Crystal, Space group, Functional, Remark, Excess enthalpy over a mechanical mixture of P4/mmm Ta3Sn and P4/mmm Ta3Pb [meV per atom]
Ta9SnPb2, C2/m, r²SCAN, doubtful, -1.571